Compound	Space group	System	Theory	Remark	Result
lone platinum adatom on monolayer WS2	-	-	rev-vdW-DF2	the same calculation in r2SCAN+rVV10 missed its lab check on metal adatoms	E_b of the adatom relative to the free atom (negative = bound) -2.791 eV
zinc-blende ZnSe	-	Li_Zn–V_Se pair, charge -1, atom: Se with 3 Zn at 2.41 Å and 1 Li at 2.47 Å, 2.5 Å from the defect	DFT-r2SCAN	the vacancy's electrons may be shared out unevenly	QTAIM atomic charge of Se in the ground state -0.92 e; defect-induced change in the Bader charge on selenium -0.12 e
clean Cu(100)	-	ordered monolayer of the sulfonic acid C6H6O3S (R-SO3H → RSO3* + ½ H2, R = phenyl)	optB88-vdW on rev-vdW-DF2 geometries	this kind of calculation missed its lab check	SAM packing density with the lowest energy per adsorbate (3.94 vs 4.51 vs 5.26) 3.94 molecules/nm²
clean Ta(110)	-	surface Ta atom (bonded to 10 Ta, and to Cl of the adsorbate; 0.1 Å above the adsorbate-free surface's top heavy atom; one of 9 alike) beside the adsorbed product of the step TaCl5 → TaCl4* + Cl*, coverage 0.81 per nm²	r2SCAN ΔSCF on r2SCAN+rVV10 geometries	its lab check passed, but had no case like this; the product may have lower forms	binding energy of the Ta 4f7/2 photoemission line (zero at the Fermi level, calibrated using one measured line) 22.15 eV; E_B(Ta 4f7/2) − E_B(substrate Ta 4f7/2) 0.58 eV; Ta 4f7/2 XPS shift due to initial-state effects, measured from the substrate's own peak 0.71 eV; final-state term of ΔE_B(Ta 4f7/2) relative to the substrate peak -0.13 eV
gaseous VEt3(OH)	-	name: triethyl(hydroxo)vanadium	ωB97X-D3(BJ)	-	vibrational zero-point energy 5.584 eV
added Co atom in a-Ge2As3Se5	-	charge 0, mean over cells' lowest sites	DFT-r2SCAN	a learned potential made the glass; the guest binds to a flaw of the glass in some cells	atoms-in-molecules (AIM) charge on Co 0.41 e; total magnetic moment 1 Bohr magnetons
single-silanol-terminated (101) surface of α-cristobalite SiO2 with a hydroxyl density of 4.9 nm⁻²	-	etch step (*O)SiF3 + HCl(g) + NH3(g) → *OH + NH3(g) + SiClF3(g) (HCl breaking the last Si-O back bond, with NH3 as the proton's relay; once the site has reacted with 2 HF), 1.63 nm² cell	r2SCAN+rVV10	not checked against measurements	reaction energy from separated reactants to separated products 0.55 eV; reaction energy from separated reactants to separated products at the most favorable site found 0.36 eV; reaction energy ΔE_r (free reactants to adsorbed products, desorption excluded) -0.66 eV
orthorhombic TiSi2	Cmcm	oxygen atoms inserted at random interstitial positions, 3.0 per 100 lattice sites, begun on the site that a later DFT search found	DFT-PBEsol	-	D_calc 4.10 g/cm3; volume change relative to the perfect crystal with the same number of lattice sites (uncertainty at least 0.5 percentage points) 2.2 %
indium gallium oxide (amorphous, 2 In per 1 Ga)	-	O atom (bonded to 2 In and 2 Ga at 1.90 to 2.45 Å), defect-free, quenched sample 6	r2SCAN with semicore states	such values missed their lab check; a learned potential made the glass; the sign means little, as η is near 1	¹⁷O quadrupolar coupling constant C_Q -2.45 MHz
periclase (MgO)	-	Co_Mg, charge +2, spin 1/2, about D3d symmetry, nucleus: Co with 6 O at 1.92 Å, part of the defect and with the most spin	PBEsol on HSE06 geometries	not checked against measurements; a mean over unlike nuclei or directions; another electronic state than HSE06's	⁵⁹Co nuclear quadrupole coupling constant -46.2 MHz
gas-phase reaction [GaH2Me]2 → 2 GaH2Me	-	-	ωB97M-V//PBE0-D3(BJ)	not checked against measurements	free energy change ΔG for the reaction at 298 K, 1 bar 43 kJ/mol; free energy change ΔG for the reaction at 500 K, 1 bar 7 kJ/mol; free energy change ΔG for the reaction at 700 K, 1 bar -28 kJ/mol
a Ga vacancy near the interface of HfO2 on GaN(0001)	-	6.1 Å into the GaN from interface 1, the Ga face, (0001), of GaN against HfO2, at a site bonded to 4 N	DFT-r2SCAN	one site in one model; a broken-symmetry spin state; the same calculation in HSE06 missed its lab check	effective correlation energy U (negative for negative-U behavior), charge state 0 0.78 eV
Ni2Al3	P-3m1	interstitial P, most stable site, P takes a site of Al and pushes that atom out, P next to 6 Ni and 4 Al, host Al displaced off the lattice sites, P taken from P2 gas	DFT-r2SCAN	not checked against measurements	dissolution energy neglecting zero-point vibrations -0.07 eV; E_sol (with ZPE) -0.04 eV
the reaction Ru(tmm)(CO)3* → Ru(CH2C(CH)CH2)(CO)3* + H* on Al-terminated RuAl(100) precovered with 5.0 C2H5 per nm²	-	1.61 nm² cell, tmm: trimethylenemethane	r2SCAN+rVV10//rev-vdW-DF2	the same calculation in rev-vdW-DF2 missed its lab check on clean surfaces' barriers; it binds differently on the clean surface	transition-state energy relative to that on the clean surface, both referenced to the gas phase 2.27 eV
gaseous Ge(OEt)4	-	name: tetraethoxygermane	binary-encounter-Bethe (BEB) theory on G0W0 levels//ωB97X-D3(BJ)	this method missed its lab check	maximum total electron-impact ionization cross section 33.5 Å²
clean Ni(111)	-	ordered monolayer of the phosphonic acid C6H7O3P (R-PO(OH)2 → RPO3* + H2, R = phenyl), 4.81 molecules per nm², 2 per cell	r2SCAN+rVV10 on rev-vdW-DF2 geometries	this kind of calculation missed its lab check; such changes were mostly too negative	Φ_coated − Φ_uncoated -1.11 eV